DFT results

tetragonal AgGaMg6Se8 in P-42m
functional: DFT (r2SCAN)
net spin moment: 0.00 μB/atom

triclinic thallium(I) tungstate in P-1
functional: r²SCAN+rVV10
ΔE_f: -1.76 eV per atom
observed: Tl2WO4 (phase not stated): formation enthalpy = -1159 kJ/mol (298 K)

bixbyite yttrium(III) oxide, oxygen vacancy
functional: the study of a defect in DD-RSH-CAM (on r²SCAN's structures)
defect acceptor level above the VBM (DD-RSH-CAM): 6.43 eV
deepest defect level from the nearest band edge (DD-RSH-CAM): 2.98 eV
DD-RSH-CAM depth of the anion-vacancy donor level below the CBM: 1.90 eV

1T-vanadium diselenide
functional: r²SCAN+rVV10
sliding barrier ΔE_slide: 2.62 meV/Å²
sliding energy barrier (higher value if there are two interlayer gaps): 2.62 meV/Å²

tetragonal B2MoW in I41md
functional: DFT (r2SCAN)
density: 12.13 g/cm^3
E_compound − E_competing phases: -2 meV per atom
cohesive energy per atom: 6.95 eV per atom
N(E_F): 0.30 per eV per atom

orthorhombic CsMoO7Tc in Pnnm
functional: r²SCAN+U+rVV10
mean atomic volume: 15.5 A^3/atom

tetragonal O4TaV(213) surface in I-4m2
functional: DFT (r2SCAN)
γ_surf: 1.20 J m-2

monoclinic Cl12Cr2In3KV2 in C2
functional: DFT (r2SCAN)
B_0: 34 GPa

orthorhombic CuMo3S8V in Pnma
functional: DFT (r2SCAN)
density: 4.74 g/cm^3
cohesive energy per atom: 4.70 eV per atom

monoclinic Ag3Co3MnO8 in P2/m
functional: r²SCAN+U+rVV10
shear elastic modulus: 51 GPa
Young's modulus: 135 GPa

hexagonal Cu2Zn3Zr(21-31) surface in P6/mmm
functional: DFT (r2SCAN)
γ_surf: 1.70 J m-2

orthorhombic B3BeW3(113) surface in Cmcm
functional: DFT (r2SCAN)
work function: 4.76 eV